An O atom (bonded to 2 In and 1 Zn; to 2 In and 1 Ga without the defect; 1.48 Å from the defect) at interstitial H (charge +1; as a hydroxyl; nearest metals Ga at 2.3 Å, Zn at 2.6 Å, In at 2.8 Å, In at 2.9 Å and In at 3.0 Å) in a-InGaZnO4 was studied in LAK on r2SCAN geometries (remark: such values missed their lab check; a learned potential made the glass; includes a lasting rearrangement of the glass), where its electric quadrupole coupling constant C_Q of the O-17 nucleus equals 3.90 MHz. An O atom (bonded to 2 Ga and 1 Zn at 1.83 to 1.98 Å) in amorphous indium gallium zinc oxide with an atomic ratio of In:Ga:Zn = 1:3:2 (quenched, defect-free, sample ID 1) was studied in r2SCAN with semicore states (remark: such values missed their lab check; a learned potential made the glass), where its electric quadrupole coupling constant C_Q of the O-17 nucleus equals 5.52 MHz. Within LAK on r2SCAN geometries, an O atom (bonded to 3 In and 1 Zn at 2.14 to 2.21 Å) in amorphous In-Ga-Zn oxide (In:Ga:Zn = 3:1:2) (defect-free, quenched sample 1) (remark: such values missed their lab check; a learned potential made the glass) is found to have an electric quadrupole coupling constant C_Q of the O-17 nucleus of 3.31 MHz.